DFT results

## Cs3RbAu2HCl (Pm)
PET-OMat-S (machine-learned potential) results
G_VRH: 4.97 GPa
isotropic Young's modulus in the Voigt–Reuss–Hill (VRH) scheme: 12.64 GPa
Γ-point frequency of the computational cell's topmost phonon branch: 434.6 cm^-1
energy relative to the composition-weighted average of Cs₄Au₂HCl and Rb₄Au₂HCl in their P2/m forms: 3.729 meV/atom
polycrystalline Poisson's ratio ν (Hill average): 0.271
polycrystalline longitudinal sound velocity: 1.914 km/s

## Sr₃Ga₂O₆ (No. 139)
SCAN+rVV10 results
heat of formation: -2.74 eV per atom

## BaZrWO₆ (No. 149)
r²SCAN results
average volume per atom: 15.9 Å³/atom

## CdMg₃SeTe₃ (No. 38)
PBEsol+D3(BJ) results
effective mass of electrons: 0.15 m_0